Computed values

W2Se3Te (space group Cm, no. 8), point defect Cr_W (site 1 of 3), 1 in 8 | r2SCAN+rVV10 (remark: doubtful) | substitution energy 0.75 eV
Si5C2Ge3 (space group C2, no. 5), point defect Sn_Ge (site 1 of 2), 1 in 9 | PET-MAD-S 1.6+D3(BJ) (machine-learned potential) | substitution energy 0.40 eV
RuBr3 (ruthenium tribromide) (space group P63/mcm, no. 193), point defect S_Br, 1 in 18 | PBE+D3(BJ) | substitution energy 0.42 eV
rock-salt vanadium(IV) carbide (space group Fm-3m, no. 225), point defect P_C, 1 in 16 | r2SCAN | substitution energy 1.49 eV
Pt6GaBi (space group P4/mmm), Hg substituting for Ga, 1 in 4 | MACE-MPA-0 (machine-learned potential) | substitution energy 1.85 eV
LiAg (space group R-3m, no. 166), point defect Cu_Li, 1 in 16 | PBE | substitution energy 0.33 eV
SnSi3Ge4 (space group P-43m, no. 215), point defect Ga_Sn, 1 in 4 | PBEsol (remark: doubtful) | substitution energy -0.22 eV
V3CN2 (space group P-3m1), O substituting for C, 1 in 4 | PBE | substitution energy -2.79 eV
MgSc4CdAl2 (space group R-3m), Li substituting for Mg, 1 in 4 | optB88-vdW (remark: doubtful: it includes the strain energy of another functional's geometry) | substitution energy 0.07 eV
WC-type NbN (space group P-6m2), Bi substituting for Nb, 1 in 18 | PBEsol (remark: doubtful: it includes the strain energy of another functional's geometry) | substitution energy 6.21 eV
InAl3C3 (space group P-6m2, no. 187), point defect P_C (4-fold site), 1 in 12 | LDA (remark: doubtful: it includes the strain energy of another functional's geometry) | substitution energy -1.82 eV
rhombohedral perovskite cesium tribromogermanate, point defect Sb_Ge, 1 in 7 | r2SCAN (remark: doubtful: it includes the strain energy of another functional's geometry) | substitution energy 1.47 eV
GeSi5C5Sn (space group R3, no. 146), point defect P_Si (site 2 of 3), 1 in 10 | LDA (remark: doubtful: it includes the strain energy of another functional's geometry) | substitution energy 1.10 eV
Al3PAs2 (space group Imm2, no. 44), point defect Ge_P, 1 in 5 | RPBE+D3 (remark: doubtful: it includes the strain energy of another functional's geometry) | substitution energy 2.27 eV
Ti3CN2 (space group P-3m1, no. 164), point defect Se_N, 1 in 8 | r2SCAN (remark: doubtful: it includes the strain energy of another functional's geometry) | substitution energy 4.74 eV
SiGe7 (space group Cmm2, no. 35), point defect Mn_Ge (site 4 of 4), under -1% of biaxial strain in the (110) plane, 1 in 28 | PET-OMat-S (machine-learned potential) | substitution energy 1.67 eV